Simulation summary

- clean silver (111) surface, ordered monolayer of the phosphonic acid C6H7O3P (R-PO(OH)2 → RPO3* + H2, R = phenyl), coverage 3.97 molecules nm⁻², 2 per surface cell: rev-vdW-DF2 avg. no. of bonds to substrate 5.5 per molecule, average adsorbate–substrate bond length d(O–Ag) 2.35 angstrom
- bare tetragonal SrTiO3(001), SrO-ended, ordered monolayer of the sulfonic acid C6H6O3S (R-SO3H → RSO3* + H*, R = phenyl, H* on a surface anion), coverage 2.2 molecules nm⁻², 2 per surface cell: rev-vdW-DF2 avg. no. of bonds to substrate 3.5 per molecule, average adsorbate–substrate bond length d(O–Sr) 2.78 angstrom
- bare wurtzite ZnO(101̄0), ordered monolayer of the carboxylic acid C7H6O2 (R-COOH → RCOO* + H*, R = phenyl, H* on a surface anion), coverage 2.98 molecules nm⁻², 1 per surface cell: rev-vdW-DF2 avg. no. of bonds to substrate 2 per molecule, average adsorbate–substrate bond length d(O–Zn) 2.02 angstrom
- clean palladium (111) surface, ordered monolayer of the phosphonic acid C6H7O3P (R-PO(OH)2 → RPO3H* + ½ H2, R = phenyl), coverage 4.36 molecules nm⁻², 2 per surface cell: rev-vdW-DF2 (remark: r2SCAN+rVV10's magnetism here may be an artefact; without spin, though the layer may be magnetic) avg. no. of bonds to substrate 2.5 per molecule, average adsorbate–substrate bond length d(O–Pd) 2.23 angstrom
- Ge(111), with one H on each top Ge atom, ordered monolayer of the alkyne C8H6 (Ge-H* + R-C≡CH → Ge-CH=CHR*, R = phenyl), 3.61 molecules per nm², 2 per cell: rev-vdW-DF2 avg. no. of bonds to substrate 1 per molecule, average adsorbate–substrate bond length d(C–Ge) 1.96 angstrom